DFT results

LDA gives AlW₄Ge (I422, #97) (at the lattice parameters of Ta₄AlGe) a DOS within ~0.2 eV of EF of 0.769 states/eV per atom. TPSS predicts that PtWTaTi (P4mm, #99) has a DOS within ~0.2 eV of EF of 0.695 states/eV per atom and an average Fermi velocity of 3.747 10⁵ m/s. r2SCAN+D3(BJ) gives Pt₂ZrS₂Se₄ (P3m1, #156) (sheared by +4.5% between the [112̄0] and [11̄00] axes) a DOS within ~0.2 eV of EF of 0.102 states/eV per atom, an energy difference ΔE with respect to the unstrained lattice of 7.840 meV atom⁻¹ and a shear stress σs of 2.592 GPa. HSE06 predicts that MoPt2 (Immm) (-1.5% uniaxial strain along [100], other dimensions held) has a DOS within ~0.2 eV of EF of 0.471 states/eV per atom, an average Fermi velocity of 6.699 10⁵ m/s, an energy difference ΔE with respect to the unstrained lattice of 5.774 meV atom⁻¹ and a uniaxial stress σ (positive in tension) of -8.660 GPa.